DFT results

- α-AlF3(01-12) at the pentacoordinated surface site, ligand transfer F* + SiHCl(CH3)2 → H* + SiFCl(CH3)2, which hands H to a top Al atom (originally bonded to 5 F), 1.92 nm² supercell: transition-state theory on r2SCAN+rVV10 (remark: this method missed its lab check on barriers; a lower path may exist) log10 of the rate of passing over the activation barrier in s⁻¹ per available site, gas reactant at 1 Torr, 150 °C -13.1, log10 of the rate of passing over the activation barrier in s⁻¹ per available site, gas reactant at 1 Torr, 250 °C -10.7, log10 of the rate of passing over the activation barrier in s⁻¹ per available site, gas reactant at 1 Torr, 350 °C -9.0, log10 of the rate coefficient in s⁻¹ for crossing the activation barrier from the adsorbed state, 150 °C -12.6, log10 of the rate coefficient in s⁻¹ for crossing the activation barrier from the adsorbed state, 250 °C -7.9, log10 of the rate coefficient in s⁻¹ for crossing the activation barrier from the adsorbed state, 350 °C -4.7
- amorphous SiO2 with a surface OH density of 4.1 nm⁻², etch step (*O)3SiF + PF5(g) → (*O)2SiF2 + *OPF4 (PF5 breaking the Si-O back bond), attack on the 1.60 Å bond of the Si with pre-reaction bonds to F (1.58 Å) and O (1.60, 1.61, 1.63 Å), in a cell of 1.45 nm²: transition-state theory on RPBE//r2SCAN+rVV10 (remark: r2SCAN+rVV10 missed its lab check on barriers; one patch of a glass that a learned potential made; one site of one small amorphous model; the reference surface relaxed to a lower form; the surface is metastable, as it has a lower form) log₁₀[r(1 Torr, 25 °C)/s⁻¹] for reaction from the gas phase (r per free site) -32.2, log₁₀[r(1 Torr, 250 °C)/s⁻¹] for reaction from the gas phase (r per free site) -18.5, log₁₀[r(1 Torr, 600 °C)/s⁻¹] for reaction from the gas phase (r per free site) -11.1
- H-Si(111) surface, reaction SnCl2(g) + H* → SnHCl2* (insertion in a surface bond) at a surface Si atom, cell area 1.15 nm²: transition-state theory on r2SCAN+rVV10 (remark: not checked against measurements) log10 of the pseudo-first-order rate constant (s⁻¹) for reaction of a free site with the gas at 1 Torr and 400 °C -6.3, log10 of the pseudo-first-order rate constant (s⁻¹) for reaction of a free site with the gas at 1 Torr and 600 °C -4.5, log10 of the pseudo-first-order rate constant (s⁻¹) for reaction of a free site with the gas at 1 Torr and 800 °C -3.3, log10 of the pseudo-first-order rate constant (s⁻¹) for reaction of a free site with the gas at 1 Torr and 1000 °C -2.5, log10(kf/s⁻¹) at 400 °C starting from the adsorbed pre-reaction complex 1.7, log10(kf/s⁻¹) at 600 °C starting from the adsorbed pre-reaction complex 4.1
- clean InN(10-10), reaction NH2N(CH3)2(g) → NH2* + N(CH3)2* (dissociative adsorption; NH2 goes to the In atom and N(CH3)2 to the N atom) at two bonded surface atoms (bare In and bare N), 1.61 nm² cell: transition-state theory on HSE06-D3(BJ)//r2SCAN+rVV10 (remark: r2SCAN+rVV10 missed its lab check on barriers; a carrier lies partly on the slab's underside; a higher saddle may lie on the way; its electronic state is in doubt) log10 of the gas-surface reaction rate in s⁻¹ per free site at a reactant gas pressure of 1 Torr and 550 °C -5.2, log10 of the gas-surface reaction rate in s⁻¹ per free site at a reactant gas pressure of 1 Torr and 700 °C -4.3, lg(k/s⁻¹), adsorbed state → TS, at 400 °C -7.6, lg(k/s⁻¹), adsorbed state → TS, at 550 °C -3.8, lg(k/s⁻¹), adsorbed state → TS, at 700 °C -1.2